DFT results

At the r2SCAN shifted to the HSE06 gap level, AgMgUS4 [Imma] shows a refractive index at 589 nm (along a) of 2.78, a refractive index at 589 nm (along b) of 3.00 and a refractive index at 589 nm (along c) of 2.87. According to r2SCAN+U shifted to the HSE06 gap, La2MgCrO6 [C2/m] has a refractive index at 589 nm (nearly perpendicular to the bc plane) of 2.10, a refractive index at 589 nm (along b) of 2.29 and a refractive index at 589 nm (at 10° from c) of 2.32. According to r2SCAN shifted to the HSE06 gap + spin-orbit coupling, Ra2AtBrF2 [P4mm] has a refractive index at 589 nm (across c) of 1.95 and a refractive index at 589 nm (along c) of 1.93. According to r2SCAN shifted to the HSE06 gap, Rb3PuNb2O8 [P-3m1] has a refractive index at 589 nm (across c) of 1.80 and a refractive index at 589 nm (along c) of 1.83. According to r2SCAN+U shifted to the HSE06 gap, LiRaVF6 [C2, monoclinic] has a refractive index at 589 nm (at 17° from a) of 1.48, a refractive index at 589 nm (along b) of 1.49 and a refractive index at 589 nm (at 18° from c) of 1.50. According to r2SCAN+rVV10 shifted to the HSE06 gap, C13H14FNO7S [P21, monoclinic] has a refractive index at 589 nm (along a) of 1.55, a refractive index at 589 nm (along b) of 1.86 and a refractive index at 589 nm (perpendicular to the ab plane) of 1.92. At the r2SCAN shifted to the HSE06 gap level, NaLiTa2Se4 [P-3m1] shows a refractive index at 589 nm (across c) of 4.95 and a refractive index at 589 nm (along c) of 3.43. According to r2SCAN shifted to the HSE06 gap, NaMgGaF6 [P-31c, trigonal] has a refractive index at 589 nm (across c) of 1.39 and a refractive index at 589 nm (along c) of 1.37. At the r2SCAN+rVV10 shifted to the HSE06 gap level, Rb6ZnS4 [P63mc, hexagonal] shows a refractive index at 589 nm (across c) of 2.00 and a refractive index at 589 nm (along c) of 1.99. At the r2SCAN+rVV10 shifted to the HSE06 gap level, KRhTe2 [P-3m1, trigonal] shows a refractive index at 589 nm (across c) of 4.92 and a refractive index at 589 nm (along c) of 2.91. According to r2SCAN+U shifted to the HSE06 gap, BaLaCrO4 [I4mm, tetragonal] has a refractive index at 589 nm (across c) of 2.14 and a refractive index at 589 nm (along c) of 2.20. At the r2SCAN shifted to the HSE06 gap level, Bi3NF6 [Pbcm, orthorhombic] shows a refractive index at 589 nm (along a) of 2.02, a refractive index at 589 nm (along b) of 2.09 and a refractive index at 589 nm (along c) of 2.00. At the r2SCAN shifted to the HSE06 gap level, BaCeV2O8 [P-3m1, trigonal] shows a refractive index at 589 nm (across c) of 1.97 and a refractive index at 589 nm (along c) of 2.05. According to r2SCAN+rVV10 shifted to the HSE06 gap, Cs5SbO [Immm] has a refractive index at 589 nm (along a) of 2.66, a refractive index at 589 nm (along b) of 3.15 and a refractive index at 589 nm (along c) of 3.11. According to r2SCAN shifted to the HSE06 gap, LiPdIO6 [P-31c] has a refractive index at 589 nm (across c) of 2.47 and a refractive index at 589 nm (along c) of 2.09. According to r2SCAN shifted to the HSE06 gap, RbIF2 [R-3m, rhombohedral] has a refractive index at 589 nm (across c) of 1.52 and a refractive index at 589 nm (along c) of 1.76. According to r2SCAN shifted to the HSE06 gap + spin-orbit coupling, Pb2IF3 [Cmcm, orthorhombic] has a refractive index at 589 nm (along a) of 2.23, a refractive index at 589 nm (along b) of 2.09 and a refractive index at 589 nm (along c) of 2.20. According to r2SCAN+U shifted to the HSE06 gap, CuNiF4 [Cmmm, orthorhombic] has a refractive index at 589 nm (along a) of 1.59, a refractive index at 589 nm (along b) of 1.55 and a refractive index at 589 nm (along c) of 1.57. At the r2SCAN+rVV10 shifted to the HSE06 gap level, Te4O9 [R-3, rhombohedral] shows a refractive index at 589 nm (across c) of 2.30 and a refractive index at 589 nm (along c) of 2.05. At the r2SCAN+U shifted to the HSE06 gap level, MgVBO4 [Cmcm, orthorhombic] shows a refractive index at 589 nm (along a) of 1.86, a refractive index at 589 nm (along b) of 2.06 and a refractive index at 589 nm (along c) of 1.91. At the r2SCAN shifted to the HSE06 gap level, La2GaSbO7 [Imma, orthorhombic] shows a refractive index at 589 nm (along a) of 2.05, a refractive index at 589 nm (along b) of 2.02 and a refractive index at 589 nm (along c) of 2.03. According to r2SCAN shifted to the HSE06 gap, TlSr2NbO6 [P21/c, monoclinic] has a refractive index at 589 nm (at 53° from c) of 2.21, a refractive index at 589 nm (at 18° from a) of 2.22 and a refractive index at 589 nm (along b) of 2.22. At the r2SCAN+rVV10 shifted to the HSE06 gap level, ScUS4 [C2/m] shows a refractive index at 589 nm (nearly perpendicular to the bc plane) of 2.43, a refractive index at 589 nm (along b) of 2.88 and a refractive index at 589 nm (at 5° from c) of 3.04. At the r2SCAN+rVV10 shifted to the HSE06 gap level, BaMoO4Cl [C2/m] shows a refractive index at 589 nm (along b) of 1.82, a refractive index at 589 nm (at 13° from a) of 1.84 and a refractive index at 589 nm (at 10° from c) of 2.01.